Simulation summary

transition-state theory on r2SCAN+rVV10 gives the reaction O-H* + Ru(cymene)(chd) → O-Ru(chd)(cymene·H)* (Ru(cymene)(chd) = (1,3-cyclohexadiene)(p-cymene)ruthenium) at a full inhibitor layer of acetic acid (bound by AcOH + OH* → C2H3O2* + H2O; 0.7 per nm²) on methylated a-SiO₂ slab modeling SiOCH, bearing 2.8 Si-CH₃ groups and 1.4 OH groups per nm² (1.45 nm² supercell, gas pressure 10 Pa) (remark: not checked against measurements; an unconfirmed saddle; one patch of a glass that a learned potential made; the slab may have a lower form; with estimated vibrations) a base-10 logarithm of the Arrhenius A factor for reaction from the adsorbed precursor state in s⁻¹ at 250 °C of 11.9 and a log10 of the forward rate constant from the adsorbed state (s⁻¹) at 250 °C of -8.1. BEEF-vdW on rev-vdW-DF2 geometries gives an ordered monolayer of the sulfonic acid C12H26O3S (R-SO3H → RSO3* + H*, R = dodecyl, H* on a surface anion) on bare α-Al2O3(0001) (5.11 molecules per nm², 1 per cell) (remark: this kind of calculation missed its lab check; such changes were mostly too negative) a work function change upon coating (vacuum level shift, no band bending) of -1.96 eV. scalar-relativistic LDA gives a free pair of neutral beryllium and boron atoms (lowest-energy electronic solution found, head-on encounter, energy as ECM) (remark: not checked against measurements) a distance of closest approach r0 at E = 1 eV of 1.287 Å, a distance of closest approach r0 at E = 3 eV of 1.193 Å, a distance of closest approach r0 at E = 10 eV of 0.992 Å, a distance of closest approach r0 at E = 30 eV of 0.705 Å, a distance of closest approach r0 at E = 100 eV of 0.4434 Å and a distance of closest approach r0 at E = 300 eV of 0.2805 Å. B3LYP-D4/C-PCM predicts that the third intermediate in the aqueous cleavage of the Si-N bond of Si(NH2)2F-NHSiH3 (a cluster model of silicon nitride) by water (helped by NH3) (3 further explicit waters, etchant at 1 mol/L, associative path; at this point: adduct) has a d(Si–N) for the bond to the leaving group of 1.745 Å, an interatomic distance between Si and O in the new bond of 1.629 Å and an angle θ between the newly formed bond and the bond to the leaving group (LG) of 121 deg. GGA-PBEsol gives TiO₂ in the rutile structure with Si occupying 1 of the Ti sites in 8 formula units (coherent (101) epitaxy on SnO₂, film symmetry P1, undistorted rutile basis, one domain at 0 K with the strain frozen) (remark: the same calculation in r2SCAN+rVV10 missed its lab check; the cell is polar, so this may be a frozen ferroelectric's response; undoped rutile TiO2 comes out much too soft) a smallest eigenvalue of the static dielectric tensor of 45.0, an intermediate principal static relative permittivity of 65.3 and an ε_static (largest eigenvalue) of 92.9. RPBE ΔSCF on r2SCAN+rVV10 geometries predicts that a surface Co atom (bonded to 6 Si, and to S of the adsorbate; level with the adsorbate-free surface's top heavy atom) beside reacted SF6 (split into F3S (on Co) and 3 × F (on Si)) on pristine CoSi₂(111) terminated by a complete Si–Co–Si triple layer (θ = 0.91 nm⁻²) (remark: its lab check passed, but had no case like this; other products may be lower) has a Co 2p3/2 relative binding energy (substrate line set to zero) of 0.79 eV. ωB97M-V//ωB97X-D3(BJ) gives the gas-phase dissociative ionization e⁻ + AsHMe2 → AsHMe + CH3⁺ + 2 e⁻ (remark: not checked against measurements) an Eth (thermochemical, 0 K) of 12.43 eV. rev-vdW-DF2 predicts that CCCC adsorbed on the Co/Si termination of CoSi(100) has a q_ads (Bader) of -1.74 e, a change in work function due to adsorption of one adsorbate per 1.17 nm² of 0.31 eV and an ω_max of the adsorbate (harmonic) of 1741 cm⁻¹.